First-principles data

r²SCAN gives NbMnIrGa [F-43m] a maximum sphere-projected spin moment of 3.47 μ_B. r2SCAN+rVV10 gives Tl2Bi2USe6 [#12] a maximum sphere-projected spin moment of 2.01 μ_B. r2SCAN+rVV10 predicts that TlCmS2 [R-3m] has a maximum sphere-projected spin moment of 6.68 μ_B. r²SCAN predicts that BaCa14La [#123] has a maximum sphere-projected spin moment of 0.83 μ_B. r²SCAN gives FeRh3Ir [#11] a maximum sphere-projected spin moment of 3.30 μ_B. r²SCAN predicts that Mn4GaAl3 [#47] has a maximum sphere-projected spin moment of 3.31 μ_B. r²SCAN predicts that Sc5Co2Ir [#140] has a maximum sphere-projected spin moment of 0.81 μ_B. r2SCAN+U+rVV10 gives Co(AsF6)2 [#2] a maximum sphere-projected spin moment of 2.66 μ_B. r²SCAN gives Ba2ThTcO6 [#225] a maximum sphere-projected spin moment of 1.69 μ_B. r²SCAN predicts that KPbPdF6 [#74] has a maximum sphere-projected spin moment of 0.56 μ_B and a stabilization energy of the best altermagnetic state over the best competing magnetic state of -0.8 meV per magnetic atom. r²SCAN predicts that V4CoPt5 [#47] has a maximum sphere-projected spin moment of 1.93 μ_B. r²SCAN gives Mg2CoN2 [C2/m] a maximum sphere-projected spin moment of 1.78 μ_B. r²SCAN predicts that CrMn [Imma] has a maximum sphere-projected spin moment of 3.69 μ_B. r2SCAN+U predicts that Li4NiTaO6 [#5] has a maximum sphere-projected spin moment of 0.99 μ_B. r2SCAN+rVV10 predicts that Ti4GeTe8 [R3m] has a maximum sphere-projected spin moment of 0.81 μ_B and a stabilization energy of the best altermagnetic state over the best competing magnetic state of -43 meV per magnetic atom. r2SCAN+U gives AgNiCoF6 [#15] a maximum sphere-projected spin moment of 3.09 μ_B. r2SCAN+U gives CaCoF4 [#65] a maximum sphere-projected spin moment of 2.64 μ_B. r²SCAN gives Fe4CuAl5 [P4/mmm] a maximum sphere-projected spin moment of 2.12 μ_B. r2SCAN+U+rVV10 predicts that MoOBr3 [#14] has a maximum sphere-projected spin moment of 0.44 μ_B, a splitting between spin-up and spin-down bands averaged over the top 1 eV of filled states of 0.018 eV, a splitting between spin-up and spin-down bands averaged over the bottom 1 eV of empty states of 0.004 eV and a stabilization energy of the best altermagnetic state over the best competing magnetic state of 0.3 meV per magnetic atom. r²SCAN gives VCoNi [#63] a maximum sphere-projected spin moment of 1.45 μ_B. r²SCAN gives Mn2Pd3Au4 [C2/m] a maximum sphere-projected spin moment of 4.22 μ_B. r²SCAN predicts that AgSbF7 [#62] has a maximum sphere-projected spin moment of 0.46 μ_B and a stabilization energy of the best altermagnetic state over the best competing magnetic state of -0.8 meV per magnetic atom. r2SCAN+U gives AuCrO2 [#166] a maximum sphere-projected spin moment of 2.48 μ_B. r2SCAN+rVV10 predicts that RbCe2CuS4 [Cmcm] has a maximum sphere-projected spin moment of 0.99 μ_B and a stabilization energy of the best altermagnetic state over the best competing magnetic state of -0.6 meV per magnetic atom. r²SCAN predicts that LaMn4Si2 [#65] has a maximum sphere-projected spin moment of 3.75 μ_B. r²SCAN predicts that YMnIrGe2 [#119] has a maximum sphere-projected spin moment of 3.51 μ_B. r²SCAN predicts that LaCoRhP2 [#119] has a maximum sphere-projected spin moment of 1.25 μ_B. r²SCAN predicts that Sc3Co2Ga4 [C2/m] has a maximum sphere-projected spin moment of 1.33 μ_B. r²SCAN gives Y2MnPt4Al3 [#115] a maximum sphere-projected spin moment of 3.82 μ_B. r²SCAN gives AmNbO4 [#13] a maximum sphere-projected spin moment of 5.45 μ_B. r²SCAN gives Fe2Sb [#129] a maximum sphere-projected spin moment of 2.87 μ_B. r²SCAN predicts that Ta2FePt6 [#12] has a maximum sphere-projected spin moment of 2.76 μ_B.